We ran r2SCAN on N on O's site in amorphous InGaZnO4 (at an O site originally bonded to In at 2.06 Å, Zn at 2.16 Å, In at 2.21 Å, In at 2.24 Å) (remark: a learned potential made the glass; not checked against measurements, and a related check on crystals missed; a single hole may be bound too weakly; one site in one model; includes a lasting rearrangement of the glass) and found that its transition level below conduction band (0/-1) is 0.75 eV and its transition level above valence band (0/-1) is 0.70 eV.